Computed values

V2MoSi [Ama2, orthorhombic], neutral molybdenum vacancy, calculated in a cell of 32 atoms
functional: PBEsol
DOS within ~0.4 eV of EF: 0.799 states/eV per atom

(100)-oriented KLi2F3 surface [I4/mmm, tetragonal], thickness t = 7.5 Å
functional: PBEsol
calculated smallest direct gap: 6.255 eV

A15 Mo3Al [Pm-3n, cubic]
functional: r2SCAN+rVV10
DOS within ~0.4 eV of EF: 0.430 states/eV per atom

Zr5Sn3C [P63/mcm, hexagonal]
functional: HSE06
DOS within ~0.4 eV of EF: 0.445 states/eV per atom

tantalum triselenide [P21/m, monoclinic], ultrathin sheet, 1 monolayer
functional: rev-vdW-DF2
E_vac − EF: 5.21 eV

CuAu2Te4 [C2/m, monoclinic], selenium on the tellurium site (7-fold site), 1 of 16 replaced
functional: r2SCAN
remark: doubtful: it includes the strain energy of another functional's geometry
substitutional energy: -0.07 eV

Ca2Rh4NiB4 [Fmmm], Zr substituting for Ca, 1 in 8
functional: r2SCAN+SOC
DOS within ~0.4 eV of EF: 0.231 states/eV per atom

Ga13Pb2Al10N25 [P1, triclinic], closely spaced dopants
functional: PET-OMat-S (machine-learned potential)
energy change ΔE on forming the pair from isolated defects: 0.638 eV

Ti2NiAl [P4/mmm, tetragonal], neutral hydrogen interstitial, calculated in a cell of 32 atoms
functional: BLYP
DOS within ~0.4 eV of EF: 1.036 states/eV per atom

(110)-oriented MgPtPdAl surface [F-43m, cubic], thickness t = 17.4 Å
functional: HISS
calculated bandgap: 0.00 eV

La2SbO2 [I4/mmm, tetragonal]
functional: LDA
remark: doubtful: it includes the strain energy of another functional's geometry
ΔHf: -2.84 eV per atom

InGa2N2As [P3m1, trigonal], neutral nitrogen vacancy (next to 4 Ga), calculated in a cell of 48 atoms
functional: N12-SX
calculated occupied-unoccupied gap: 0.000 eV

(001)-oriented CsClF2 surface [Pnnm, orthorhombic], thickness t = 9.7 Å
functional: r2SCAN+D3(BJ)-ATM
electron affinity (EA): 2.73 eV

HfPdIn [P-62m]
functional: PET-OMAD-S (machine-learned potential)
cell volume per atom: 18.6 Å3/atom

ordered Ag3In0.5Al0.5 [R-3, rhombohedral]
functional: PBEsol
ΔHf: -0.03 eV per atom

Ba6Al3GaGe2Si2 [P1, triclinic]
functional: r2SCAN
mean interatomic distance between gallium and its 3 nearest neighbouring atoms: 2.560 Å

Ag2GeTe3 [Imm2, orthorhombic]
functional: SevenNet-0 (machine-learned potential)
remark: without LO-TO splitting
highest optical phonon frequency at Γ: 208 1/cm

ZrNbMn4 [P-3m1]
functional: PBEsol
lowest optical-branch frequency at the BZ center (negative for an imaginary mode): 89.40 1/cm

titanium aluminide [P3m1, trigonal], tantalum on the titanium site (site 1 of 5), 1 of 20 replaced
functional: rev-vdW-DF2
remark: doubtful: it includes the strain energy of another functional's geometry
substitutional energy: 0.38 eV

Hf2Zn3In [Fmmm, orthorhombic], neutral indium on the hafnium site (next to 2 Hf, 2 In and 10 Zn), 36-atom cell, chemical potentials of the pure elements
functional: vdW-DF3-opt2
remark: doubtful: it includes the strain energy of another functional's geometry
E_form: 1.13 eV

(110)-oriented CaYAgAl surface [F-43m, cubic], thickness t = 5.1 Å
functional: PBEsol
E_surf: 0.86 J/m2

Ba3Gd4O9 [R3, rhombohedral], neutral gadolinium vacancy (site 1 of 4), 32-atom cell, chemical potentials of the pure elements
functional: r2SCAN
E_form: 12.16 eV

Ti2V2Si3 [C2/m, monoclinic]
functional: SG4
DOS within ~0.4 eV of EF: 0.653 states/eV per atom

Mg3Sn2ZnO6 [Pm], Pb substituting for Sn (site 1 of 2), 1 in 4
functional: r2SCAN+D3(BJ)
substitutional energy: 0.03 eV

Ta2Ni3Rh [Amm2, orthorhombic]
functional: LDA
DOS within ~0.4 eV of EF: 0.567 states/eV per atom

LiSc2BiO6 [R3, rhombohedral], neutral bismuth vacancy, 40-atom cell, chemical potentials of the pure elements
functional: PBEsol
E_form: 9.73 eV

Sc4GaC2Bi [P-6m2, hexagonal], neutral bismuth vacancy, calculated in a cell of 32 atoms
functional: r2SCAN
mean radial shift ⟨Δr⟩ of the defect's first neighbours (negative if inward): -0.003 Å
maximum atomic displacement in the host lattice: 0.239 Å

KNa2Au3P2 [R-3m, rhombohedral], neutral sodium vacancy, 32-atom cell, chemical potentials of the pure elements
functional: rev-vdW-DF2
remark: doubtful: it includes the strain energy of another functional's geometry
E_form: 1.35 eV

Ge2Bi3SbTe8 [P1], neutral Te-on-Bi antisite (site 1 of 3), 28-atom cell, from the pure elements
functional: vdW-DF-cx
remark: doubtful: it includes the strain energy of another functional's geometry
E_form: 1.25 eV

Hf2Te [C2/m, monoclinic]
functional: r2SCAN
cell volume per atom: 24.1 Å3/atom

LaYRu4 [F-43m], Pt substituting for Ru, 1 in 16
functional: HSE06
DOS within ~0.4 eV of EF: 0.673 states/eV per atom

(110)-oriented WRu2Al surface [Fm-3m, cubic], thickness t = 8.6 Å
functional: r2SCAN
average nearest-neighbor distance ⟨dNN⟩: 2.553 Å
film thickness measured between the outermost atomic centers: 6.868 Å
shortest interatomic distance: 2.494 Å